Simulation summary

(100) Be1 Cd1 P4 Sn2 surface in I-4, no. 82 by r2SCAN meta-GGA → surface energy γ 0.84 J/m2